Computed values

## isolated slab with 6 metal-atom layers built from bulk P21/c Hf0.5Zr0.5O2 in the (-111) orientation, Hf and Zr in alternate planes, 2×1 cell, bare, doped with 1 Si for Hf per 88 Å² cell, dopants in the outermost cation layer
r2SCAN+rVV10 results
remark: not checked against measurements
solution energy (taking up α-cristobalite and giving off monoclinic HfO2): 0.899 eV per Si
change on doping in the vacuum-level step (face near the dopants minus far face): 0.43 eV

## free-standing (111) slab of polar orthorhombic (Pca21) HfO2 with 6 cation layers, polar axis c, with 1 × (OH⁻ added on the positive face and H⁺ added on the negative face), doped with 1 Si for Hf per 45 Å² cell, dopants in the middle layers
one-shot HSE06 on r2SCAN+rVV10 orbitals and geometries results
remark: not checked against measurements
solution energy (taking up α-cristobalite and giving off monoclinic HfO2): 2.347 eV per Si